Formula; Theory; Remark; Result
tetragonal InGaP2(112) [zincblende (110)] on top of tetragonal AlInAs2(100) [zincblende (110)], lattice match 4; r²SCAN+rVV10 with HSE06 band edges; not checked against measurements; "valence offset (film less substrate) -0.27 eV; conduction offset (film less substrate) 0.12 eV"
R-3m Al4C3(0001) on P42/ncm AuBr(001); r²SCAN+rVV10; -; "work of separation 0.29 J/m²; shortest distance across 3.27 Å; interface dipole -0.04 eV"